First-principles data

## the gas-phase reaction WF2 → WF + F
a collision-limit estimate on ωB97M-V//PBE0-D3(BJ) results
remark: not checked against measurements; spin-orbit coupling is treated only roughly; a ground state's spin is unsure
upper-bound log10 k(p→∞) at 200 °C, with k in s⁻¹: -49.8
upper-bound log10 k(p→∞) at 300 °C, with k in s⁻¹: -38.0
upper-bound log10 k(p→∞) at 400 °C, with k in s⁻¹: -29.7

## gas-phase reaction MoCl4(NMe2) → MoCl4 + NMe2
a collision-limit estimate on CCSD(T)//PBE0-D3(BJ) results
remark: not checked against measurements
upper-bound log10 k(p→∞) at 200 °C, with k in s⁻¹: -2.6
upper-bound log10 k(p→∞) at 300 °C, with k in s⁻¹: 1.0
upper-bound log10 k(p→∞) at 400 °C, with k in s⁻¹: 3.6

## gas-phase reaction AsMeCl2 → AsCl2 + Me
a collision-limit estimate on CCSD(T)//PBE0-D3(BJ) results
remark: not checked against measurements
upper-bound log10 k(p→∞) at 200 °C, with k in s⁻¹: -10.8
upper-bound log10 k(p→∞) at 300 °C, with k in s⁻¹: -5.7
upper-bound log10 k(p→∞) at 400 °C, with k in s⁻¹: -2.2

## gas-phase reaction InEtCl2 → InEtCl + Cl
a collision-limit estimate on r2SCAN-D4//PBE0-D3(BJ) results
remark: not checked against measurements
upper-bound log10 k(p→∞) at 200 °C, with k in s⁻¹: -23.7
upper-bound log10 k(p→∞) at 300 °C, with k in s⁻¹: -16.6
upper-bound log10 k(p→∞) at 400 °C, with k in s⁻¹: -11.5